ωB97M-V/SMD//B3LYP-D4 with 12 explicit outer waters plus a DLPNO-CCSD(T) correction found without them predicts that the solution-phase reaction C₇H₆O₃ + [TiO(OH)₄]²⁻ → H₂O + [Ti(C₇H₄O₃)(OH)₄]²⁻ (solvent: water) (ligand, in any protonation state: salicylate) (remark: not checked against measurements, and ωB97M-V/SMD's mean absolute error on binding constants is 2.5 log units) has a log K value for the reaction at 25 °C of 9.5.